Task: estimate the r²SCAN result for the Ta-F pair (Ta on Cu's site and F on Cu's site) in Cu (Fm-3m) (108-site supercell, 4.18 Å apart, on lattice sites 3.57 Å apart, sharing no host neighbours).
Answer: shortest F-Cu distance 2.22 Å and displacement of F off the lattice site 0.60 Å